Relaxed structures from a DFT study of gaseous V(vinyl)4; name: tetravinylvanadium

They can include metastable forms and fragments. An ion may have rearranged or come apart. Learned potentials proposed many of the starting structures.

The neutral form of V(vinyl)4 (8 C, 12 H and 1 V atoms, doublet), relaxed in ωB97X-D3(BJ):
21
pbc="F F F"
V 0 -0.002 -0.001
C 2.779 0.672 0.028
C 1.569 1.224 -0.157
H 3.717 1.228 -0.116
H 2.895 -0.376 0.335
H 1.505 2.282 -0.451
C -2.188 1.254 1.345
C -0.959 0.765 1.574
H -2.844 1.622 2.148
H -2.608 1.31 0.332
H -0.578 0.742 2.607
C -0.656 0.6 -2.718
C -1.118 -0.076 -1.654
H -1.225 0.703 -3.653
H 0.327 1.09 -2.709
H -2.103 -0.562 -1.717
C 0.064 -2.522 1.346
C 0.51 -1.918 0.233
H -0.617 -2.017 2.044
H 0.35 -3.547 1.625
H 1.18 -2.471 -0.442

The cation of V(vinyl)4 (8 C, 12 H and 1 V atoms, charge +1, triplet), relaxed in ωB97X-D3(BJ):
21
pbc="F F F"
V -0.318 0.117 -0.062
C 0.958 -0.108 1.917
C 1.777 0.261 0.885
H 0.517 -1.111 1.993
H 0.862 0.53 2.8
H 2.281 1.231 0.936
C -2.346 -0.88 0.305
C -1.531 -1.296 -0.665
H -3.323 -1.276 0.607
H -2.075 0.005 0.952
H -1.722 -2.132 -1.341
C -0.675 2.352 -0.56
C -0.205 1.481 -1.453
H -1.057 1.988 0.438
H -0.743 3.444 -0.619
H 0.169 1.731 -2.449
C 1.198 -1.628 -0.625
C 1.843 -0.442 -0.394
H 0.866 -2.286 0.183
H 1.181 -2.055 -1.631
H 2.345 0.072 -1.217

The anion of V(vinyl)4 (8 C, 12 H and 1 V atoms, charge -1, triplet), relaxed in ωB97X-D3(BJ):
21
pbc="F F F"
V -0.001 -0.002 -0.001
C 2.959 0.709 -0.026
C 1.708 1.172 -0.214
H 3.866 1.329 -0.141
H 3.144 -0.337 0.262
H 1.647 2.242 -0.497
C -2.433 1.236 1.35
C -1.185 0.763 1.535
H -2.899 1.245 0.354
H -3.062 1.639 2.163
H -0.82 0.811 2.581
C -0.675 0.665 -2.894
C -1.08 0.016 -1.784
H -1.246 0.677 -3.839
H 0.27 1.226 -2.914
H -2.047 -0.518 -1.885
C 0.151 -2.606 1.571
C 0.555 -1.957 0.461
H 0.444 -3.641 1.817
H -0.513 -2.124 2.304
H 1.218 -2.545 -0.204
